Q: What does HISS give for an O vacancy with added NH near the interface of amorphous HfO2 on amorphous In2O3 (0.6 Å into the a-In2O3 from interface 1) (remark: one site in one model; the glass itself may hold the carrier; the passivant doesn't stay bonded at the defect; the defect moves or rebonds away from this site; includes a wider rearrangement of the stack; the same calculation in HSE06 missed its lab check)?
A: The +5/+2 CTL referenced to the VBM of amorphous In2O3 is 2.07 eV.